Calculated properties

| crystal | space group | system | theory | remark | result |
|---|---|---|---|---|---|
| HfZr3Sb2P2 | P3m1 | -1.5% biaxial strain in the (10-10) plane, other dimensions held | r2SCAN | - | density of states within about 0.2 eV of the Fermi level 0.231 states/eV per atom; energy relative to the unstrained cell 8.827 meV/atom; mean in-plane stress, positive in tension -4.654 GPa |
| Sn₂In₃Ni₄Sb | P3m1 | - | r²SCAN-L | - | density of states within about 0.2 eV of the Fermi level 0.391 states/eV per atom |
| AlGa₃PSb₃ | R3m | +1% (0001) biaxial strain, out-of-plane dimension fixed | PBEsol | - | density of states within about 0.2 eV of the Fermi level 0.048 states/eV per atom; energy relative to the unstrained cell 2.055 meV/atom; mean in-plane stress, positive in tension 1.315 GPa |
| Cu₂Cr₄CN | Pmm2 | uniaxial strain ε = +1.5% along [001] | PBEsol | doubtful | density of states within about 0.2 eV of the Fermi level 0.748 states/eV per atom; spin polarisation near the Fermi level -1.27 %; largest spin moment on one atom 0.787 μB; energy relative to the unstrained cell 2.653 meV/atom; uniaxial stress, positive in tension 5.338 GPa |